According to HISS+SOC, Ta2Nb2GeSi [P4mm] (using the Ta2Zr2GeSi cell parameters) has a DOS within ~0.2 eV of EF of 0.356 states/eV per atom.

According to r²SCAN+SOC, In3Al [Cmmm] has a DOS within ~0.2 eV of EF of 0.424 states/eV per atom.

At the PBEsol level, Zn5Si [P-62m] shows a DOS within ~0.2 eV of EF of 0.277 states/eV per atom, an isotropically averaged Drude plasma energy of 8.686 eV, a bare in-plane plasma frequency ωp,ab of 8.059 eV, an unscreened plasma frequency along c of 9.821 eV, a ρ0λ averaged over transport directions of 7.913 10⁻¹⁶ Ω m² and a ρλ perpendicular to the c-axis of 8.958 10⁻¹⁶ Ω m².

According to HSE06, IrRu7 [Fm-3m] has a DOS within ~0.2 eV of EF of 0.786 states/eV per atom.

According to r2SCAN, IrPt2Al2 [P-3m1] has a DOS within ~0.2 eV of EF of 0.231 states/eV per atom.

At the HSE06 level, Y3SiC [Pm-3m] (using the Sc3SiC cell parameters) shows a DOS within ~0.2 eV of EF of 0.252 states/eV per atom.

According to TM, LaFe2Si2 [I4/mmm] has a DOS within ~0.2 eV of EF of 0.670 states/eV per atom.

According to SG4, SrPdP [I41md] (-1.5% [100] uniaxial strain) has a DOS within ~0.2 eV of EF of 0.416 states/eV per atom, a strain energy per atom of 1.433 meV/atom and a uniaxial stress σ (positive in tension) of -1.408 GPa.

At the WC level, NiSi [I41/amd] shows a DOS within ~0.2 eV of EF of 0.564 states/eV per atom and an average band velocity magnitude at EF of 4.315 10⁵ m/s.

According to TM, MnPd2Pb [Fm-3m] has a DOS within ~0.2 eV of EF of 0.451 states/eV per atom, an average band velocity magnitude at EF of 6.777 10⁵ m/s, a spin polarisation near the Fermi level of -7.96 % and a highest spin magnetic moment among all atomic sites of 3.991 μ_B.

According to PBEsol, Zr3N2 [R-3m] (at 4.5 gigapascals) (remark: doubtful: the average over energy may be far from the value at the Fermi level itself, and can even change the other way) has a DOS within ~0.2 eV of EF of 0.538 states/eV per atom.

According to HSE03, BaLaZn3In [P3m1] has a DOS within ~0.2 eV of EF of 0.644 states/eV per atom.

According to HSE06, Ba2Au2SnAs [P-6m2] has a DOS within ~0.2 eV of EF of 0.461 states/eV per atom.

At the AM05 level, Fe3CoNi2 [Pmmm] shows a DOS within ~0.2 eV of EF of 0.935 states/eV per atom, a spin polarisation near the Fermi level of -41.38 % and a highest spin magnetic moment among all atomic sites of 2.539 μ_B.

At the PBEsol level, FePt2Ni [P4/mmm] ((001)-plane biaxial strain: -0.5%) shows a DOS within ~0.2 eV of EF of 0.899 states/eV per atom, an average band velocity magnitude at EF of 3.233 10⁵ m/s, a spin polarisation near the Fermi level of -54.09 %, a highest spin magnetic moment among all atomic sites of 3.159 μ_B, a strain energy per atom of 0.752 meV/atom and a mean biaxial stress (tension positive) of -1.755 GPa.

At the LDA level, ScNb2Mn3 [P4/mmm] (at 4 gigapascals) (remark: doubtful: the result may owe much to the strain of another method's geometry) shows a DOS within ~0.2 eV of EF of 0.968 states/eV per atom, a spin polarisation near the Fermi level of -60.78 % and a highest spin magnetic moment among all atomic sites of 1.047 μ_B.

At the HSE06 level, BiAlPAs [R3m] shows a DOS within ~0.2 eV of EF of 0.234 states/eV per atom.

At the LDA level, Ga2Al2N3P [Pmm2] shows a DOS within ~0.2 eV of EF of 0.034 states/eV per atom.

At the HSE06 level, Zr4CN [I-4m2] (on the lattice of Ti4CN) shows a DOS within ~0.2 eV of EF of 0.344 states/eV per atom.

According to HSEsol, Y3NbRu4 [P4/mmm] (remark: doubtful) has a DOS within ~0.2 eV of EF of 0.301 states/eV per atom.

At the r2SCAN level, Hf3TiC2Si2 [P3m1] shows a DOS within ~0.2 eV of EF of 0.330 states/eV per atom.

According to WC, Sr2Mg2Au2Si3Ge [C2] has a DOS within ~0.2 eV of EF of 0.247 states/eV per atom.

At the PBEsol level, Zr3RhIn3Ge2 [P-62m] shows a DOS within ~0.2 eV of EF of 0.851 states/eV per atom.

At the LDA level, TaGe [Fm-3m] shows a DOS within ~0.2 eV of EF of 0.604 states/eV per atom and an average band velocity magnitude at EF of 6.036 10⁵ m/s.

According to AM05, Hf2Ta2CN3 [Pmmm] has a DOS within ~0.2 eV of EF of 0.318 states/eV per atom.

According to optB88-vdW, CaLaCd2 [Fm-3m] (using the CaLaRh2 cell parameters) has a DOS within ~0.2 eV of EF of 0.568 states/eV per atom and an average band velocity magnitude at EF of 5.579 10⁵ m/s.

According to SG4, Ga2AlP2As [P-3m1] (using the In2AlP2As cell parameters) has a DOS within ~0.2 eV of EF of 0.484 states/eV per atom.

At the r2SCAN level, Y2ZnNi3 [R-3m] shows a DOS within ~0.2 eV of EF of 0.661 states/eV per atom.

At the TPSS level, ZrNbAlC [P63mc] shows a DOS within ~0.2 eV of EF of 0.333 states/eV per atom.

At the optB88-vdW level, WRu3Al2 [P4/mmm] shows a DOS within ~0.2 eV of EF of 0.585 states/eV per atom, a G_Hill of 101.1 GPa, a Hill Young's modulus EH of 264.8 GPa, an elastic modulus C11 of 329.6 GPa, an elastic modulus C12 of 161.9 GPa and an elastic modulus C13 of 189.2 GPa.

At the r²SCAN+SOC level, Zr4AuGe [I422] shows a DOS within ~0.2 eV of EF of 1.065 states/eV per atom.

According to HISS+SOC, Cu3AuZn4 [P4/mmm] (using the Pt3AuZn4 cell parameters) has a DOS within ~0.2 eV of EF of 0.234 states/eV per atom.